Simulation summary

| crystal | case | functional | remark | core-level Al 2p3/2 binding-energy shift (relative to the substrate's own line) [eV] |
|---|---|---|---|---|
| amorphous Al2O3 with 7.2 F per nm² | surface Al atom (bonded to F and 3 O; 1.6 Å below the adsorbate-free surface's top heavy atom) beside intact adsorbed NH3, coverage 0.90 per nm² | HSE06 ΔSCF on r²SCAN+rVV10 geometries | its lab check passed, but had no case like this; one small patch, and a learned potential made the glass; the surface is metastable, as it has a lower form; a bond of the surface opens | -0.09 |